formula & symmetry & case & method & substitutional energy [eV] \\
\hline
Ta3Mo2Rh & P4/mmm & Cr substituting for Mo, 1 in 8 & SOGGA & 0.42 \\